Simulation summary

Crystal	Symmetry	Method	Remark	Mixing enthalpy with respect to P3m1 Ge₂SbGaTe₅ and P3m1 Sn₂SbGaTe₅ [meV per atom]
SnGeSbGaTe₅	P3m1, trigonal	optB86b-vdW	doubtful: it includes the strain energy of another functional's geometry	2.974